## a free-standing (111) film of 6 cation layers cut from monoclinic (P21/c) HfO2, bare, doped with 2 N for O and 1 O vacancy per 49 Å² cell, dopants in the second cation layer
one-shot HSE06 on r2SCAN+rVV10 orbitals and geometries results
remark: the same calculation in r2SCAN+rVV10 missed its lab check; includes a lasting rearrangement of the host; includes a move of the O vacancy to the surface
dopant E_seg vs. mid-film position (favorable if negative): -0.373 eV per N